Simulation summary

Q: What does optB88-vdW//r2SCAN+rVV10 give for the reaction Ru(tmm)(CO)3 → Ru(tmm)(CO)2* + CO (Ru(tmm)(CO)3 = tricarbonyl(trimethylenemethane)ruthenium) at a full inhibitor layer of butanethiol (bound by BuSH + OH* → C4H9S* + H2O; 5.2 per nm²), less one molecule per cell, on non-crystalline InGaZnO4 with 6.9 surface OH groups per square nanometer (cell footprint 1.16 nm²) (remark: not checked against measurements; one patch of a glass that a learned potential made; the slab has a lower form)?
A: The reaction energy (from the separated reactants to the adsorbed products) is 2.09 eV and the reaction energy (from the separated reactants to the separated products) is 2.12 eV.

Q: What does optB88-vdW//r2SCAN+rVV10 give for the reaction Ru(tmm)(CO)3 → Ru(tmm)(CO)2* + CO (Ru(tmm)(CO)3 = tricarbonyl(trimethylenemethane)ruthenium) at a full inhibitor layer of butyltrihydroxysilane (bound by Si(nBu)(OH)3 → SiC4H11O3* + H*; 2.8 per nm²), less one molecule per cell, on model SiOCH: methylated a-SiO2, 2.8 Si-CH3 nm⁻², 1.4 OH nm⁻² (cell footprint 1.45 nm²) (remark: not checked against measurements; from a constrained structure, not a true saddle; one patch of a glass that a learned potential made; the slab may have a lower form)?
A: The transition-state energy (relative to the separated reactants) is 0.99 eV, the activation barrier (from the adsorbed state) is 1.99 eV and the shift of the transition-state energy by the inhibitor (inhibited less uninhibited surface, each at its best site) is 0.05 eV.

Task: estimate the r2SCAN+rVV10 result for a c-HfO2 (111) slab in vacuum (Fm-3m, 4 cation layers) (unpassivated, symmetry enforced) (remark: not checked against measurements; keeps its phase only while its symmetry is held; the k-mesh can miss a band edge).
Answer: electron affinity (from the bulk band edge, mean of both faces) 2.87 eV

Task: estimate the DD-PBE0 on HSE06 geometries result for a pair made of a substitutional Zn atom and a substitutional C atom (Zn_Si–C_Si) in c-silicon (charge -1, spin 1/2, about Cs symmetry, nucleus: Zn with 1 C at 2.12 Å and 3 Si at 2.42 to 2.53 Å, part of the defect, 2.51 Å from the atom with the most spin).
Answer: quadrupole coupling eQVzz/h of ⁶⁷Zn 27.4 MHz and net spin on the atom (in its Voronoi cell) 0.108 electrons

Task: estimate the r2SCAN+rVV10 result for a supported W_6 cluster on surface-fluorinated α-Al2O3(0001) carrying 15.3 bridge-bonded F atoms/nm² (most stable cluster geometry obtained, surface reaction not included) (remark: this method missed its lab check; rests on an intact structure that is metastable against reacting with the surface; the program warned about an electronic state).
Answer: energy to detach one atom as an isolated adatom 5.75 eV

Q: What does r2SCAN+rVV10//rev-vdW-DF2 give for MoOF3* dissociation to MoOF2* + F* at the (321) surface of molybdenum (remark: this method puts whole depositions too far uphill)?
A: The reaction energy (each species adsorbed separately) is -0.75 eV.

Task: estimate the CCSD(T)//ωB97X-D3(BJ) result for gaseous BCl2(PH3) (name: dichloro(phosphine)boron) (remark: not checked against measurements).
Answer: vertical ionization energy 6.56 eV, adiabatic ionization energy 6.10 eV, vertical electron affinity 0.27 eV, adiabatic electron affinity 1.02 eV and anion vertical detachment energy 3.19 eV

Task: estimate the r2SCAN on r2SCAN+rVV10 geometries result for a surface Ru atom (bonded to 9 Ru, and to N of the adsorbate; 1.1 Å below the adsorbate-free surface's top heavy atom) beside the adsorbed product of the step Ti(NMe2)4 → Ti(NMe2)3* + NMe2* on Ru(0001), with a quarter layer of O in hcp hollows (2×2) (coverage 0.99 per nm²) (remark: the product may have lower forms).
Answer: Bader charge of Ru (ground state) 0.15 e and Bader charge of Ru (with the core hole, counting its charge) -0.16 e